Simulation summary

| Formula | Symmetry | Theory | Density of electronic states g(E) within roughly 0.2 eV on either side of the Fermi level [states/eV per atom] | Mean Fermi speed [10⁵ m/s] | Polycrystalline shear modulus in the Voigt-Reuss-Hill approximation [GPa] | Hill-averaged Young's modulus [GPa] | Elastic tensor component C11 [GPa] | Elastic tensor component C12 [GPa] |
|---|---|---|---|---|---|---|---|---|
| LuLa | P-6m2 | DFT (PBEsol) | 1.807 | 2.589 | 17.47 | 44.86 | 54.77 | 19.83 |